Within DFT-PBEsol, a (110) surface slab of MgGeO₃ (around 8 Å in thickness) is found to have an a-axis length of 4.892 Å, a length of lattice vector b of 6.945 Å, a mean NN distance of 1.853 Å and a vertical height h between the lowest and highest atoms of 7.428 Å.

A neutral H interstitial in Ta4Ru5Zn [P4/mmm] (40-atom cell, from the pure elements) was studied in DFT-PBEsol, where its formation energy E_f equals 0.3 eV.